[r2SCAN meta-GGA] Fe₃Cu₄ [R3]: formation enthalpy = 0.16 eV atom⁻¹
[DFT-LDA] C16H4Cl4N4 [P-1] (remark: doubtful: it includes the strain energy of another functional's geometry): formation enthalpy = 0.07 eV atom⁻¹
[r2SCAN meta-GGA] Ta2VSiC4 [P3m1]: formation enthalpy = -0.05 eV atom⁻¹
[r2SCAN meta-GGA] Ga₂Al₃NAs₄ [R3m]: formation enthalpy = -0.49 eV atom⁻¹